Calculated properties

An O atom (neighbours Ga at 1.77 Å (which has 4 O), Ga at 1.79 Å (4 O); 2.09 Å from the defect) at an O vacancy (charge +2; the missing O was bonded to 3 Ga; nearest metals Ga at 1.6 Å, Ga at 2.2 Å, Ga at 2.6 Å, Ga at 3.3 Å and Ga at 3.4 Å) in amorphous Ga-Zn oxide (Ga:Zn = 5:1) was studied in HSE06 ΔSCF on r2SCAN geometries (remark: not checked against measurements; a learned potential made the glass; includes a lasting rearrangement of the glass; without the cell's charged background, about 0.2 eV higher per unit of positive charge), where its O 1s core-level binding energy shift relative to the O average in the defect-free film equals -0.17 eV.
Within RPBE ΔSCF on r2SCAN+rVV10 geometries, an O atom (bonded to C and Si, and to Ta of the surface; O-C 1.43 Å, O-Si 1.84 Å, O-surface Ta 2.21 Å; one of 2 alike) of intact adsorbed Si(OEt)4 on bare, distorted (100) surface of cubic TaN (θ = 0.65 nm⁻²) (remark: not checked against measurements; the thin slab distorts; the surface is metastable, as it has a lower form; the slab is probably too thin, so it may be 0.4 eV off; the hole is probably overscreened in this small cell) is found to have a core-level O 1s binding-energy shift (relative to O bonded to C and Si in gaseous Si(OEt)4, after adding the adsorbate-free surface's work function) of -1.34 eV.
Within HSE06 ΔSCF on r2SCAN geometries, an O atom (neighbours Ga at 1.81 Å (which has 4 O), Zn at 1.98 Å (4 O), In at 2.08 Å (5 O)) in non-crystalline In–Ga–Zn oxide with [In]:[Ga]:[Zn] = 1:4:1 (defect-free quenched configuration #4) (remark: not checked against measurements; a learned potential made the glass) is found to have an O 1s core-level binding energy shift relative to the O average in the defect-free film of -0.08 eV.
Within r2SCAN ΔSCF, an O atom (of a hydroxyl; neighbours Ga at 1.89 Å (which has 4 O), Ga at 1.97 Å (5 O); H at 0.984 Å; 0.98 Å from the defect) at interstitial H (charge +1; as a hydroxyl; nearest metals Ga at 2.3 Å, Ga at 2.4 Å, In at 2.8 Å, Ga at 2.9 Å and In at 3.0 Å) in non-crystalline In–Ga–Zn oxide with [In]:[Ga]:[Zn] = 1:2:1 (remark: a learned potential made the glass; includes a lasting rearrangement of the glass; without the cell's charged background, about 0.2 eV higher per unit of positive charge) is found to have an O 1s core-level binding energy shift relative to the O average in the defect-free film of 2.03 eV.
Within PBEsol ΔSCF on r2SCAN+rVV10 geometries, a surface O atom (bonded to H and Hf, and to Hf of the adsorbate; 0.1 Å above the adsorbate-free surface's top heavy atom) beside the adsorbed product of the step O-HfBr3* + H2O → O-HfBr2(OH)* + HBr (earlier: HfBr4 binds at O-H and loses Br as HBr) on hydroxylated monoclinic HfO2 (-111) facet with 2.3 terminal OH and 2.3 μ-OH groups per nm² (θ = 0.76 nm⁻²) (remark: its lab check passed, but had no case like this; the product may have lower forms) is found to have a ΔE_B(O 1s) relative to the substrate line of 1.75 eV.
Within HSE06 ΔSCF, an O atom (bonded to 1 H at 0.97 Å, 1 Ga at 1.95 Å, 1 Hf at 2.25 Å and 1 In at 2.29 Å; bonded to the added H; 2.0 Å into the amorphous InGa3Zn2O8 from the interface) at a Ga vacancy with added 3 H (charge 0; 2.5 Å into the amorphous InGa3Zn2O8 from the interface) in a stack of all-amorphous HfO2-on-InGa3Zn2O8 stack (remark: atoms' shifts narrowly missed their lab check; one small model of the interface) is found to have an O 1s binding energy shift relative to the average inside the defect-free amorphous InGa3Zn2O8 of 1.13 eV.
An O atom (of a hydroxyl; neighbours In at 2.18 Å (which has 6 O), In at 2.19 Å (6 O); H at 0.970 Å; 0.97 Å from the defect) at interstitial H (charge +1; as a hydroxyl; nearest metals In at 2.7 Å, In at 2.8 Å, Zn at 2.9 Å, Zn at 2.9 Å and Ga at 3.1 Å) in non-crystalline In–Ga–Zn oxide with [In]:[Ga]:[Zn] = 1:1:2 was studied in r2SCAN ΔSCF (remark: a learned potential made the glass; without the cell's charged background, about 0.2 eV higher per unit of positive charge), where its O 1s core-level binding energy shift relative to the O average in the defect-free film equals 0.97 eV.
Within PBEsol ΔSCF on r2SCAN geometries, an O atom (bonded to 1 Mg at 1.99 Å and 2 Zr at 2.00 to 2.05 Å; bonded to the added Mg; 4.2 Å into the monoclinic ZrO2(010) from the electrode's outer plane) at Mg on Zr's site (3.2 Å into the monoclinic ZrO2(010) from the electrode's outer plane) in a stack of monoclinic ZrO2(010) between TiN(001) electrodes with 5.5 more O per nm² (remark: atoms' shifts narrowly missed their lab check; one small model of the interface; includes a wider rearrangement of the stack; the shift's zero is unsure by a few tenths of an eV) is found to have an O 1s XPS chemical shift relative to the average binding energy 3–5.5 Å from the metal electrode in defect-free monoclinic ZrO2(010) of -0.63 eV, an O 1s binding-energy shift excluding final-state screening, referenced to the average 3 to 5.5 Å from the metal in monoclinic ZrO2(010) without the defect of -0.80 eV and a final-state (screening) component of the O 1s binding-energy shift with respect to the mean peak position 3–5.5 Å from the metal in monoclinic ZrO2(010) without the defect of 0.17 eV.
An O atom (bonded to 1 Al at 1.77 Å and 2 Zn at 1.88 to 2.02 Å; 2.8 Å from the defect's centre; 0.4 Å into the amorphous Al2O3 from the interface) at an O vacancy (charge 0; 0.1 Å into the amorphous Al2O3 from the interface) in a stack of all-amorphous Al2O3-on-InGaZn4O7 stack was studied in r2SCAN ΔSCF on HSE06 geometries (remark: atoms' shifts narrowly missed their lab check; one small model of the interface; includes a wider rearrangement of the stack), where its O 1s binding energy shift relative to the average inside the defect-free amorphous Al2O3 equals -1.09 eV.
An O atom (bonded to H and C; accepting an H bond from O, donating 2 H bonds to O) of intact adsorbed acetylacetone (enol) on surface-hydroxylated anatase TiO2(001) (4.7 OH_t/nm²) (θ = 0.78 nm⁻²) was studied in r2SCAN ΔSCF on r2SCAN+rVV10 geometries (remark: not checked against measurements; the real surface's full reconstruction is left out), where its ΔE_B(O 1s) relative to O bonded to H and C in the free Hacac molecule equals 0.35 eV, its initial-state part of the O 1s shift (relative to O bonded to H and C in gaseous Hacac) equals 1.63 eV and its final-state (screening) part of the O 1s shift (relative to O bonded to H and C in gaseous Hacac) equals -1.28 eV.
Within HSE06 ΔSCF, an O atom (bonded to 2 Si at 1.61 to 1.66 Å with an angle of 122°; 4.2 Å from the defect's centre; 1.6 Å into the amorphous SiO2 from the interface) at an O vacancy (charge +2; 0.4 Å into the orthorhombic Hf0.5Zr0.5O2 from the interface) in a stack of orthorhombic Hf0.5Zr0.5O2(100) on amorphous SiO2 (remark: atoms' shifts narrowly missed their lab check; one small model of the interface; the alloy is an ordered stand-in; includes this model's interface dipole) is found to have an O 1s core-level binding energy shift, referenced to the mean line inside orthorhombic Hf0.5Zr0.5O2 without the defect of 2.35 eV.
Within HSE06 ΔSCF on r2SCAN geometries, an O atom (neighbours In at 2.11 Å (which has 5 O), In at 2.14 Å (5 O), In at 2.25 Å (5 O), In at 2.55 Å (5 O); 2.35 Å from the defect) at an O vacancy (charge +2; the missing O was bonded to 3 In; nearest metals In at 2.2 Å, In at 2.3 Å, In at 2.4 Å, Ga at 3.6 Å and Ga at 3.8 Å) in amorphous In-Ga-O with In:Ga = 3:1 (remark: not checked against measurements; a learned potential made the glass; includes a lasting rearrangement of the glass; without the cell's charged background, about 0.2 eV higher per unit of positive charge) is found to have an O 1s core-level binding energy shift relative to the O average in the defect-free film of 0.74 eV.
An O atom (bonded to 2 Ga at 1.89 Å and 1 In at 2.15 Å; 4.5 Å from the defect's centre; 1.1 Å into the amorphous In3GaZn2O8 from the interface) at an O vacancy (charge +2; 1.1 Å into the amorphous In3GaZn2O8 from the interface) in a stack of all-amorphous Al2O3-on-In3GaZn2O8 stack was studied in PBEsol ΔSCF on HSE06 geometries (remark: atoms' shifts narrowly missed their lab check; one small model of the interface; includes a wider rearrangement of the stack; not converged with the cell's size), where its O 1s CLS vs. the same atom with the defect absent equals 1.17 eV and its initial-state part of the defect-induced O 1s BE shift (same atom, with vs. without the defect) equals 1.03 eV.
Within LAK ΔSCF on r2SCAN geometries, an O atom (neighbours Ga at 1.92 Å (which has 4 O), Ga at 1.93 Å (4 O), Zn at 1.94 Å (3 O); 2.93 Å from the defect) at an O vacancy holding one H (charge +1; as H on metal; the missing O was bonded to 1 Ga and 3 Zn; nearest metals Ga at 1.9 Å, Zn at 2.0 Å, Zn at 2.5 Å, Zn at 2.6 Å and Zn at 3.5 Å) in amorphous Ga-Zn-O with Ga:Zn = 1:2 (remark: not checked against measurements; a learned potential made the glass; without the cell's charged background, about 0.2 eV higher per unit of positive charge) is found to have an O 1s core-level binding energy shift relative to the O average in the defect-free film of 0.31 eV.
An O atom (neighbours Zn at 1.99 Å (which has 4 O), Zn at 2.09 Å (4 O), In at 2.10 Å (5 O), In at 2.25 Å (6 O); 1.68 Å from the defect) at an O vacancy (charge +2; the missing O was bonded to 2 In and 2 Zn; nearest metals Zn at 1.9 Å, In at 1.9 Å, Zn at 2.0 Å, In at 2.5 Å and Zn at 3.0 Å) in amorphous In-Zn-O with In:Zn = 1:2 was studied in LAK ΔSCF on r2SCAN geometries (remark: not checked against measurements; a learned potential made the glass; without the cell's charged background, about 0.2 eV higher per unit of positive charge), where its O 1s core-level binding energy shift relative to the O average in the defect-free film equals 0.49 eV.
Within r2SCAN ΔSCF, an O_i-Y_La pair in hexagonal La2O3 (space group #164) (charge +2, on the O site with 4 La at 2.37 to 2.45 Å, atom: O with 1 O at 1.48 Å and 5 La at 2.54 to 3.03 Å, bonded to the defect's own O) (remark: such values missed their lab check) is found to have an O 1s core-level shift relative to the same site in the perfect crystal of 3.48 eV, an O 1s core-level binding energy shift relative to the average over O sites in the perfect crystal of 3.21 eV, an initial-state contribution to the O 1s core-level shift relative to the same site in the perfect crystal of 2.90 eV and a final-state contribution to the O 1s core-level shift relative to the same site in the perfect crystal of 0.58 eV.
An O atom (bonded to 1 Al at 1.88 Å and 2 Ge at 1.91 to 1.92 Å; 4.2 Å from the defect's centre; 0.6 Å into the amorphous Al2O3 from the interface) at a Ge dangling bond (backed by three Ge) with N in place of the Ge (charge -1; spin moment 1 μB; 1.2 Å into the Ge from the interface) in a stack of Al2O3/Ge(001) stack was studied in HSE06 ΔSCF (remark: atoms' shifts narrowly missed their lab check; one small model of the interface; the mean of any spin-split line), where its O 1s CLS vs. the same atom with the defect absent equals -0.31 eV.
Within HSE06 ΔSCF on r2SCAN geometries, an O atom (neighbours Ga at 1.88 Å (which has 5 O), Ga at 1.88 Å (4 O), Ga at 2.06 Å (5 O)) in amorphous In-Ga-O with In:Ga = 1:5 (defect-free quenched configuration #5) (remark: not checked against measurements; a learned potential made the glass) is found to have an O 1s core-level binding energy shift relative to the O average in the defect-free film of -0.25 eV.
An O_C-Be_Si pair in 4H-SiC (space group #186) (4H polytype, charge 0, on the C site with 4 Si at 1.88 to 1.90 Å and the Si site with 4 C at 1.88 to 1.89 Å, atom: O with 3 Si at 1.86 Å, part of the defect) was studied in HSE06 ΔSCF on r2SCAN geometries (remark: such values missed their lab check), where its O 1s core-level shift with respect to O_C in the +2 charge state equals -1.02 eV.
An O atom (of a hydroxyl; neighbours In at 2.10 Å (which has 5 O), In at 2.20 Å (6 O); H at 1.008 Å; 1.01 Å from the defect) at interstitial H (charge +1; as a hydroxyl; nearest metals Zn at 2.5 Å, In at 2.6 Å, In at 2.7 Å, Zn at 2.9 Å and In at 3.1 Å) in non-crystalline In–Ga–Zn oxide with [In]:[Ga]:[Zn] = 2:1:2 was studied in HSE06 ΔSCF on r2SCAN geometries (remark: a learned potential made the glass; without the cell's charged background, about 0.2 eV higher per unit of positive charge), where its O 1s core-level binding energy shift relative to the O average in the defect-free film equals 1.00 eV.
An O atom (bonded to 1 H at 0.96 Å and 3 Hf at 2.22 to 2.33 Å; bonded to the added H; 6.0 Å into the amorphous HfO2 from the interface) at interstitial H (charge +1; 5.8 Å into the amorphous HfO2 from the interface) in a stack of a-HfO2/1L-WS2 heterostructure was studied in HSE06 ΔSCF on HSE06+D3(BJ) geometries (remark: atoms' shifts narrowly missed their lab check; one small model of the interface), where its O 1s binding energy shift relative to the average inside the defect-free amorphous HfO2 equals 1.93 eV.
An O atom (bonded to 3 Hf at 2.10 to 2.13 Å; 4.4 Å from the defect's centre; 4.4 Å into the amorphous HfO2 from the interface) at interstitial O (charge -2; 5.8 Å into the amorphous HfO2 from the interface) in a stack of all-amorphous HfO2-on-InGaZnO4 stack was studied in PBEsol ΔSCF on HSE06 geometries (remark: atoms' shifts narrowly missed their lab check; one small model of the interface; includes a wider rearrangement of the stack; atoms move off their sites), where its O 1s binding energy shift relative to the average inside the defect-free amorphous HfO2 equals 0.11 eV, its O 1s ΔBE (initial-state part, ref. mean BE inside a-HfO2 without the defect) equals 0.11 eV and its O 1s final-state shift, referenced to the mean peak position in the interior of the pristine amorphous HfO2 equals 0.00 eV.
An O atom (of a hydroxyl; neighbours Zn at 2.04 Å (which has 4 O), Zn at 2.13 Å (4 O), Zn at 2.17 Å (5 O); H at 0.975 Å; 0.97 Å from the defect) at interstitial H (charge +1; as a hydroxyl; nearest metals Zn at 2.4 Å, Zn at 2.4 Å, Zn at 2.5 Å, Zn at 2.8 Å and Zn at 2.8 Å) in amorphous In-Zn-O with In:Zn = 1:5 was studied in LAK ΔSCF on r2SCAN geometries (remark: a learned potential made the glass; without the cell's charged background, about 0.2 eV higher per unit of positive charge), where its O 1s core-level binding energy shift relative to the O average in the defect-free film equals 1.80 eV.
An O atom (neighbours Ga at 1.83 Å (which has 4 O), Zn at 1.94 Å (4 O), In at 2.11 Å (5 O); 3.02 Å from the defect) at an O vacancy (charge +2; the missing O was bonded to 1 In, 2 Ga and 1 Zn; nearest metals Ga at 2.1 Å, Ga at 2.3 Å, In at 2.7 Å, Ga at 3.0 Å and Zn at 3.0 Å) in non-crystalline In–Ga–Zn oxide with [In]:[Ga]:[Zn] = 2:1:1 was studied in LAK ΔSCF on r2SCAN geometries (remark: not checked against measurements; a learned potential made the glass; includes a lasting rearrangement of the glass; without the cell's charged background, about 0.2 eV higher per unit of positive charge), where its O 1s core-level binding energy shift relative to the O average in the defect-free film equals 0.34 eV.
Within HSE06 ΔSCF on r2SCAN geometries, an O atom (neighbours Ga at 1.86 Å (which has 4 O), Ga at 1.92 Å (5 O), Zn at 1.97 Å (5 O), Zn at 2.16 Å (3 O); 3.04 Å from the defect) at an O vacancy with one H 2.0 Å away (charge -1; as H on metal; the missing O was bonded to 2 Ga and 2 Zn; the metals nearest to the vacant site are Ga at 1.5 Å, Zn at 1.6 Å, Ga at 2.0 Å, Zn at 2.7 Å and Zn at 2.8 Å) in amorphous Ga-Zn-O with Ga:Zn = 2:1 (remark: not checked against measurements; a learned potential made the glass; metals trap two of the electrons; without the cell's charged background, about 0.2 eV higher per unit of positive charge) is found to have an O 1s core-level binding energy shift relative to the O average in the defect-free film of -0.22 eV.
Within PBEsol ΔSCF on HSE06 geometries, an O atom (bonded to 2 Al at 1.82 to 1.91 Å and 1 Ga at 1.95 Å; 3.6 Å from the defect's centre; 1.2 Å into the amorphous Al2O3 from the interface) at a Ga dangling bond (backed by two As and one O) with added Cl (charge 0; 0.2 Å into the GaAs from the interface) in a stack of Al2O3 film on the Ga-terminated GaAs(001) substrate (remark: atoms' shifts narrowly missed their lab check; one small model of the interface) is found to have an O 1s CLS vs. the same atom with the defect absent of -0.25 eV, an initial-state part of the defect-induced O 1s BE shift (same atom, with vs. without the defect) of -0.27 eV and an O 1s ΔBE, final-state part (with defect minus without, same atom) of 0.02 eV.
A Sr_Zr-F_O pair in m-ZrO2 (charge -1, on the O site with 3 Zr at 2.05 to 2.16 Å, atom: O with 2 Zr at 1.95 to 2.05 Å and 1 Sr at 2.28 Å, 2.3 Å from the defect) was studied in HSE06 ΔSCF on r2SCAN geometries (remark: such values missed their lab check), where its O 1s core-level shift relative to the same site in the perfect crystal equals -0.62 eV and its O 1s core-level binding energy shift relative to the average over O sites in the perfect crystal equals -0.87 eV.
Within r2SCAN ΔSCF on HSE06+D3(BJ) geometries, an O atom (bonded to 2 Al at 1.72 to 1.74 Å with an angle of 119°; 3.1 Å from the defect's centre; 1.6 Å into the amorphous Al2O3 from the interface) at an O dangling bond (backed by two Al) (charge -1; 1.1 Å into the amorphous Al2O3 from the interface) in a stack of amorphous Al2O3 on monolayer MoS2 (remark: atoms' shifts narrowly missed their lab check; one small model of the interface; includes a wider rearrangement of the stack) is found to have an O 1s binding energy shift relative to the average inside the defect-free amorphous Al2O3 of -2.00 eV.
An O atom (bonded to 2 Si at 1.66 to 1.67 Å with an angle of 166°; 5.5 Å from the defect's centre; 2.8 Å into the amorphous SiO2 from the Si/SiO2 interface at the channel's lower face) at an O vacancy (charge 0; 2.6 Å into the amorphous SiO2 from the SiO2/HfO2 interface nearest the channel's lower face) in a stack of HfO2/SiO2 bilayer on (001) silicon was studied in HSE06 ΔSCF (remark: atoms' shifts narrowly missed their lab check; one small model of the interface), where its O 1s CLS vs. the same atom with the defect absent equals -0.03 eV.
Within HSE06 ΔSCF, an O atom (bonded to 1 N at 1.22 Å and 1 In at 2.39 Å with an angle of 114°; bonded to the added N; 1.6 Å into the amorphous In2O3 from the interface) at an O vacancy with 2 N in place of 2 O beside it (charge +6; 0.7 Å into the amorphous In2O3 from the interface) in a stack of amorphous HfO2 on amorphous In2O3 (remark: atoms' shifts narrowly missed their lab check; one small model of the interface; includes a wider rearrangement of the stack; an unsure alignment; atoms move off their sites; the defect has rebonded away from its first site) is found to have an O 1s binding energy shift relative to the average inside the defect-free amorphous In2O3 of 3.69 eV.
An O atom (bonded to 1 H at 0.99 Å and 2 Al at 1.78 to 1.79 Å; bonded to the added H; 2.1 Å into the amorphous Al2O3 from the interface) at interstitial H (charge +1; 1.5 Å into the amorphous Al2O3 from the interface) in a stack of Al2O3/Si(001) stack was studied in PBEsol ΔSCF on HSE06 geometries (remark: atoms' shifts narrowly missed their lab check; one small model of the interface), where its O 1s CLS vs. the same atom with the defect absent equals 3.65 eV, its initial-state part of the defect-induced O 1s BE shift (same atom, with vs. without the defect) equals 3.20 eV and its O 1s ΔBE, final-state part (with defect minus without, same atom) equals 0.45 eV.
The O atom (of those within 4 Å) whose 1s level changes most at an O vacancy holding one H (charge +1) in non-crystalline In–Ga–Zn oxide with [In]:[Ga]:[Zn] = 3:2:1 was studied in HSE06 ΔSCF on r2SCAN geometries (remark: not checked against measurements; a learned potential made the glass; without the cell's charged background, about 0.2 eV higher per unit of positive charge; some sites include a lasting rearrangement of the glass), where its relative O 1s binding energy (O mean in the defect-free film set to zero), mean across the 3 sites with 1 In + 2 Ga coordination equals -0.27 eV and its avg. ΔBE(O 1s) (3 sites bonded to 1 In + 2 Ga + 1 Zn, vs. mean O BE of the defect-free film) equals 0.97 eV.